{"formula": "MgPdV2O6", "sg": "C2/m", "xc": "r2SCAN+U", "remark": "the magnetic order is undecided", "maximum local moment m_max [Bohr magnetons]": 0.37, "saturation magnetization [T]": 0.03, "Fermi-level spin polarization magnitude [%]": 28, "energy gain of the FM state over the most stable alternative spin configuration [meV per magnetic atom]": 0.0}
{"formula": "Cu4Pd5Ni3", "sg": "P4/mmm", "xc": "r2SCAN meta-GGA", "formation energy from the elements [eV per atom]": -0.06}
{"formula": "orthorhombic IrSrO3", "xc": "r2SCAN meta-GGA", "mass per unit volume [g/cc]": 8.85, "energy relative to the most stable decomposition products [meV atom⁻¹]": 51, "cohesive energy [eV per atom]": 5.28, "total density of states (TDOS) at EF [per eV per atom]": 0.40}
{"formula": "Zr2TaNb2Mn6Fe2Al2", "sg": "I-4", "case": "double counting: fixed, bands: r2scan, kelvin: 600", "xc": "r2SCAN+DMFT at 600 K with a fixed double counting", "magnetic-ion PDOS normalized to the total DOS at the poorer DMFT gap edge (0 when the gap is absent or determined by a wide band) [%]": 0.00}